The Ga_i defect in β-gallium oxide [C2/m] (charge +2, spin 1/2, about Cs symmetry, nucleus: Ga with 4 O at 1.86 to 2.00 Å and 1 Ga at 2.49 Å, part of the defect, 2.49 Å from the atom with the most spin) was studied in HSE (remark: this charge is never the stable one; the isotropic part lacks core polarization), where its A_iso(⁶⁹Ga) equals 921 MHz and its anisotropic part (A∥ − a_iso)/2 of the ⁶⁹Ga hyperfine interaction equals 47.3 MHz.